First-principles data

| Formula | Symmetry | Case | Theory | Result |
|---|---|---|---|---|
| C<sub>4</sub>Ta<sub>3</sub>Ti | No. 221 | isolated Ca solute atom | r2SCAN meta-GGA | Ca solution enthalpy 0.71 eV; dissolution energy of calcium at saturation 1.17 eV; Ca-induced volume change per dopant atom 6.2 Å³ |
| Ga<sub>2</sub>O<sub>7</sub>Si<sub>2</sub> | No. 2 | - | r2SCAN meta-GGA | cell volume per atom 11.0 A^3/atom |
| AuLa<sub>6</sub>Rh<sub>3</sub> | No. 11 | - | r2SCAN meta-GGA | enthalpy of formation -0.71 eV per atom |
| AsTeY | No. 62 | - | r²SCAN+rVV10 | compression modulus 72 GPa |